{"compound": "C", "space_group": "Fd-3m", "system": "K on C's site", "method": "DFT (r2SCAN)", "distance from the K atom to its nearest neighbour, C (charge +1) [Å]": 1.84, "displacement of the K atom from the lattice site (charge +1) [Å]": 0.37, "distance from the K atom to its nearest neighbour, C (charge 0) [Å]": 1.77, "displacement of the K atom from the lattice site (charge 0) [Å]": 0.54, "distance from the K atom to its nearest neighbour, C (charge -1) [Å]": 1.95, "displacement of the K atom from the lattice site (charge -1) [Å]": 0.19}
{"compound": "3C-SiC", "space_group": "F-43m", "system": "interstitial K", "method": "DD-RSH-CAM", "distance from the K atom to its nearest neighbour, C (charge +1) [Å]": 2.01, "distance from the K atom to its nearest neighbour, C (charge 0) [Å]": 2.01}